First-principles data

With MS-PBEl, we obtain for NbAl2 [P2/m] a N(E) within ~0.4 eV of EF of 0.410 states/eV per atom. Calculations on SrCuSi3 [I4mm] with optB88-vdW yield a N(E) within ~0.4 eV of EF of 0.228 states/eV per atom. With DFT (r2SCAN), we obtain for neutral interstitial Si (Si_{i}) in Ca5InSi2 [Fmmm] (32-atom cell) a N(E) within ~0.4 eV of EF of 0.506 states/eV per atom. With AM05, we obtain for Y5Al3C4 [P4/mbm] a N(E) within ~0.4 eV of EF of 0.351 states/eV per atom. Calculations on a Bi atom occupying a Sn lattice site (Bi_{Sn}) in PtPd9Sn2 [P4/mmm] (1 in 4) with r2SCAN+SOC yield a N(E) within ~0.4 eV of EF of 0.825 states/eV per atom. With DFT (PBEsol), we obtain for a neutral Cu vacancy in BaYCuNiO5 [P4mm] (36-atom cell) a N(E) within ~0.4 eV of EF of 0.384 states/eV per atom, an electron spin polarization in an energy window around EF of 0.41 %, a net spin magnetic moment per cell of 0.148 μB and a maximum local spin moment of 0.173 μB. Calculations on a neutral W-on-Ti antisite (W_{Ti}) (next to 8 Ti and 6 W) in Ti3W5 [C2/m] (24-atom cell) with DFT (PBEsol) yield a N(E) within ~0.4 eV of EF of 0.913 states/eV per atom. With DFT-LDA, we obtain for a Ni atom occupying an Al lattice site (Ni_{Al}) in D0c Pt3Al (12.5% Ni) a N(E) within ~0.4 eV of EF of 0.780 states/eV per atom. With r2SCAN+D3(BJ)-ATM, we obtain for a neutral missing Si atom (v_{Si}) in Sr2Mg2SiGe [P4mm] (24-atom cell) a N(E) within ~0.4 eV of EF of 0.316 states/eV per atom. Calculations on a Ni atom occupying a Hf lattice site (Ni_{Hf}) (4-fold site) in Hf3Si2 [P4/mbm] (1 in 18) with DFT (r2SCAN) yield a N(E) within ~0.4 eV of EF of 0.609 states/eV per atom. Calculations on a Cu atom occupying a Ni lattice site (Cu_{Ni}) (11-fold site) in Ni6HfGe4 [P-6m2] (1 in 18) with DFT (PBEsol) yield a N(E) within ~0.4 eV of EF of 0.494 states/eV per atom. Calculations on Ti5Cu3Al2 [P3m1] with HISS yield a N(E) within ~0.4 eV of EF of 0.483 states/eV per atom.